compound & symmetry & theory & formation energy [eV per atom] \\
\hline
Zr5Pt3Be & P6_3/mcm, hexagonal & r2SCAN & -0.75 \\
AlSi2O5F & P1, triclinic & r2SCAN & -3.20 \\